Calculated properties

According to r²SCAN, Sr₂Cu₃(010) surface (Cmcm) has an OH adsorption energy (r2SCAN) of -1.79 eV, a r²SCAN adsorption energy of Cl of -2.82 eV and a r2SCAN adsorption energy of Cl relative to that of OH of -1.027 eV.

According to r2SCAN+rVV10, Mg₃Al₁₄O₂₄ (Cm) (remark: or more) has a maximum eigenvalue of the hole effective-mass tensor of 50 m_0.

At the r2SCAN+rVV10 level, ordered AlSb₀.₅As₀.₅(110) surface (I4̄2d) shows a semilocal electron affinity χ = E_vac − E_C of 3.78 eV and a semilocal IP of 5.29 eV.

At the HSE06 level, Ra2CuScO4 (P4/mmm) shows a calculated smallest direct band-gap energy E_g,dir of 3.76 eV and a calculated E_g^SOC of 3.53 eV.

At the r²SCAN level, Li₂Sr₃Sn₅ (Cmcm) shows a calculated energy band gap of 0.00 eV.

According to r²SCAN, luzonite-type In₀.₂₅Ga₀.₇₅P (P4̄3m) has a theoretical density of 4.31 g cm⁻³, a formation energy ΔE_cp relative to the most competing phases of 25 meV/atom and a cohesive energy of the solid of 3.52 eV per atom.

At the r2SCAN+rVV10 level, Tl₂BiSbTe₄ (P2/m) shows an elongation of the equilibrium morphology of 1.01, a flatness of the Wulff polyhedron of 1.16, a percentage of total facet area from the dominant form in the equilibrium morphology of 43 %, an area-averaged γ of the equilibrium crystal shape (ECS) of 0.34 J/m^2, a formation energy of a 5 nm nanoparticle of -0.198 eV per atom and a sphericity of the Wulff shape of 0.91.

According to r2SCANh, Ruddlesden–Popper Sr₄Ti₃O₁₀ has a volume of 12.5 Å3/atom.

At the r²SCAN level, clinopyroxene NaScGe₂O₆ shows a formation energy from the elements of -2.42 eV per atom.

According to r²SCAN, pyrite-type RuS₂ has a theoretical density of 6.14 g cm⁻³, a formation energy ΔE_cp relative to the most competing phases of -413 meV/atom and a cohesive energy of the solid of 4.77 eV per atom. As measured, RuS2 (Pa-3) has a density of 6.248 g/cm³ (laurite, X-ray density) and a cohesive energy of 4.88 eV per atom.

According to r2SCAN+rVV10, ZnBe₃Te₄ (I4̄2m) has an ε_static (point-charge screening) of 8.8.

At the HSE06 level, 1:2 ordered perovskite Ba₃MgTa₂O₉ shows a calculated energy band gap of 4.89 eV.

At the GGA-PBEsol level, La₃Si (P4₂/n) shows a formation energy from the elements of -0.41 eV per atom.

According to r²SCAN, Li₂IrGa(110) surface (F4̄3m) has a vacuum work function of 3.69 eV.

According to optB86b-vdW, 1T-TiSe₂ has a theoretical density of 5.30 g cm⁻³ and an electronic DOS g(E_F) of 0.316 per eV per atom. Experiment gives it a density of 5.26 g/cm³ (hexagonal).

According to r²SCAN, Sr₇Pb₃N₂(110) surface (Cmmm) has a vacuum work function of 2.44 eV.